Task: estimate the HSE06 hybrid DFT result for trigonal C1 Si4 Sn1 (P3m1) ((0001) plane strained biaxially by -3%, remaining dimensions unchanged).
Answer: calculated electronic band gap 0.0 eV

Task: estimate the GGA-PBEsol result for rhombohedral La2 Ni3 Pt1 (R-3m).
Answer: lowest Γ-point phonon frequency excluding acoustic modes (imaginary reported as negative) 78.93 1/cm

Q: What does GGA-PBEsol give for hexagonal Pd2 Pt7 (P-62m)?
A: The lowest Γ-point phonon frequency excluding acoustic modes (imaginary reported as negative) is -55.41 1/cm.

Task: estimate the MACE-MPA-0 (machine-learned potential) result for trigonal Au2 Ca3 Hg2 Sb4 (P-3m1).
Answer: lowest Γ-point phonon frequency excluding acoustic modes (imaginary reported as negative) 16.55 1/cm